Calculated properties

Calculations on a single Ni atom adsorbed at an A-type, square-microfaceted step of Ti(0001) with transition-state theory on PBEsol (remark: the same calculation in r2SCAN+rVV10 missed its lab check on barriers; the program warned about an electronic state) yield a hop frequency per pathway for crossing the descending step at 25 °C of 1.5e-10 s⁻¹, a hop frequency per pathway for crossing the descending step at 100 °C of 4.5e-06 s⁻¹, a hop frequency per pathway for crossing the descending step at 250 °C of 0.58 s⁻¹ and a hop frequency per pathway for crossing the descending step at 400 °C of 390 s⁻¹.

With r²SCAN on HSE06 geometries, we obtain for Y on Hf's site in HfO2 [Pca21] (charge 0, spin 1/2, about C1 symmetry, nucleus: O with 2 Hf at 2.02 to 2.13 Å and 1 Y at 2.43 Å, 2.34 Å from the atom with the most spin) (remark: a lower, rearranged state exists; the defect's images may have set the spin's place; the electron may be partly the host's own) a ¹⁷O quadrupole coupling constant of -5.62 MHz and a net spin within the atom's Voronoi cell of 0.356 electrons.

Calculations on Bi on Zr's site in monoclinic ZrO2 [P21/c] (net spin 1 μB at charge 0 and 0 μB at charge -1) with DD-r²SCAN (remark: one charge is never the lowest (negative U)) yield a mass-weighted displacement ΔQ between charge states 0 and -1 of 1.40 amu^½ Å and a ΔR$_{max}$ between charge states 0 and -1 of 0.13 angstrom.

With DFT-r2SCAN, we obtain for a Ga atom (bonded to 5 O; 2.39 Å from the defect) at interstitial H (charge +1; as a hydroxyl; nearest metals Ga at 2.4 Å, Ga at 2.5 Å, Ga at 2.9 Å, Ga at 2.9 Å and In at 3.4 Å) in a-In–Ga–Zn–O with cation ratio In:Ga:Zn = 2:3:1 (remark: not checked against measurements; a learned potential made the glass; without the cell's charged background, about 0.2 eV higher per unit of positive charge; with the core hole its sign may differ) an initial-state Ga 1s core-level shift (CLS) from the mean Ga binding energy in the defect-free film of -0.06 eV and a Ga 1s binding energy shift without final-state effects, relative to the same atom in the absence of the defect of 0.14 eV.

With r²SCAN+rVV10, we obtain for vacancy–substitutional complex V_Se–Ni_W in a freestanding 2H-WSe$_2$ sheet (remark: not checked against measurements) an E$_b$ for neutral pair from neutral constituents (positive if bound) of 1.55 eV.

With PBEsol ΔSCF on r²SCAN+rVV10 geometries, we obtain for an F atom (bonded to As of the surface) of reacted F2 (split into F (on As) and F (on Ga)) on clean (110)-oriented GaAs surface (surface coverage 0.74 nm⁻²) (remark: its lab check passed, but had no case like this; other products may be lower) a binding energy E$_b$ of the fluorine 1s level with respect to the vacuum level of the surface without adsorbates (calibrated to one measured line) of 689.31 eV.

With rev-vdW-DF2, we obtain for the reaction Ru(CO)4* → Ru(CO)3* + CO* on Ru/Si-terminated CsCl-type RuSi(110) precovered with 14.4 Si per nm² (0.97 nm² cell) a d$_{TS}$(Ru-C), breaking bond of 3.26 angstrom, an imaginary frequency of the transition state (magnitude, rigid slab) of 37 cm-1, a Bader charge on the adsorbate in the transition state (net) of -2.38 e and a ΔE$_{ZPE}$‡ for the forward reaction of -0.03 eV.

Calculations on the reaction GeH3CH3(g) → GeH2CH3* + H* (dissociative adsorption) at facing atoms of two dimer rows (bare Si and bare Si) on clean Si(001)-(2×1) surface (lateral cell area of 2.36 nm²) with r²SCAN+rVV10 (remark: the saddle may be that of another motion) yield a transition-state interatomic distance of the Ge–Si bond made in the reaction of 3.41 angstrom, a transition-state interatomic distance of the H–Si bond made in the reaction of 1.71 angstrom, a transition-state interatomic distance of the Ge–H bond broken in the reaction of 1.68 angstrom and a lower-bound estimate of the transition structure's imaginary frequency of 33 cm-1.